DFT results

ScAgP$_2$S$_6$ (P-31c, trigonal) | r²SCAN+rVV10 | geometric thickness of one layer (without vdW radii) 3.34 Å | lattice strain on going from bulk to free-standing monolayer 0.0 % | basal spacing of the crystal 6.46 Å | closest atomic contact between neighboring layers 3.71 Å
VF$_4$ (vanadium fluoride) (P2$_1$/c, monoclinic) | r²SCAN+U+rVV10 | geometric thickness of one layer (without vdW radii) 3.20 Å | basal spacing of the crystal 4.59 Å | closest atomic contact between neighboring layers 2.86 Å
AlS (aluminum sulfide) (C2/m, monoclinic) | r²SCAN+rVV10 | geometric thickness of one layer (without vdW radii) 5.41 Å | basal spacing of the crystal 6.94 Å | closest atomic contact between neighboring layers 3.67 Å
VPS$_4$ (C2/m, monoclinic) | r²SCAN+rVV10 | geometric thickness of one layer (without vdW radii) 2.61 Å | lattice strain on going from bulk to free-standing monolayer 0.0 % | basal spacing of the crystal 5.66 Å | closest atomic contact between neighboring layers 3.57 Å
LaCrC (lanthanum chromium carbide) (P4/nmm, tetragonal) | r²SCAN+rVV10 | geometric thickness of one layer (without vdW radii) 5.23 Å | lattice strain on going from bulk to free-standing monolayer 0.2 % | basal spacing of the crystal 9.17 Å | closest atomic contact between neighboring layers 4.54 Å
NbOBr$_2$ (C2, monoclinic) | r²SCAN+rVV10 | geometric thickness of one layer (without vdW radii) 4.21 Å | basal spacing of the crystal 6.72 Å | closest atomic contact between neighboring layers 3.70 Å
CoSeO3·H2O (P21/c, monoclinic) | r²SCAN+U+rVV10 | geometric thickness of one layer (without vdW radii) 3.88 Å | basal spacing of the crystal 6.41 Å | closest atomic contact between neighboring layers 3.02 Å
Mg$_2$ZnCl$_6$ (magnesium zinc chloride) (P-31m, trigonal) | r²SCAN+rVV10 | geometric thickness of one layer (without vdW radii) 2.74 Å | lattice strain on going from bulk to free-standing monolayer 0.0 % | basal spacing of the crystal 5.83 Å | closest atomic contact between neighboring layers 3.71 Å